Simulation summary

## Ti$_5$FeSb$_3$ (space group P6$_3$/mcm, No. 193)
r2SCAN results
bulk modulus: 122 GPa

## AgScS$_2$ (space group P3m1, No. 156)
r2SCAN results
bulk modulus: 74 GPa

## Mg$_2$V$_3$Mo$_6$N$_{12}$ (space group P$\bar{3}$1m, No. 162)
PBEsol results
bulk modulus: 257 GPa

## GaGePo (space group R$\bar{3}$m, No. 166)
r2SCAN+rVV10 results
bulk modulus: 33 GPa